DFT results

| compound | space group | system | theory | remark | substitution energy [eV] |
|---|---|---|---|---|---|
| Pb6Sn2Se7Te | Pm, no. 6 | Se-site Sb (Sb_Se) (site 4 of 7), substitution level 1/14 | r2SCAN | doubtful | 1.63 |
| SrSn2Te3 | C2/m | S substituting for Te (site 1 of 2), 1 in 15 | HSE06 | doubtful: the cells may differ in a second way, such as a distortion that only some of them made, so their differences needn't come from the stated change | -0.36 |
| Ni5ZnP | P4/mmm, no. 123 | P-site Te (Te_P), substitution level 1/4 | r2SCAN+SOC | doubtful: it includes the strain energy of another functional's geometry | 2.77 |
| β-TeI | C2/m, no. 12 | Te-site Sb (Sb_Te) (5-fold site), substitution level 1/12 | rVV10 | - | 0.19 |
| skippenite (Bi2Se2Te) | R-3m, no. 166 | Se-site S (S_Se), substitution level 1/14 | HSE06+D3(BJ) | - | 0.01 |
| ZrNi2Si2 | I4/mmm, no. 139 | Ni-site Sn (Sn_Ni), substitution level 1/10 | r2SCAN | - | 3.27 |
| Ni5GeSi | P4/mmm, no. 123 | Ge-site Bi (Bi_Ge), substitution level 1/4 | AM05 | doubtful: it includes the strain energy of another functional's geometry | 1.91 |
| B4P2AsSb | Cm, no. 8 | As-site Sn (Sn_As), substitution level 1/4 | HSE06 | doubtful: it includes the strain energy of another functional's geometry | 2.30 |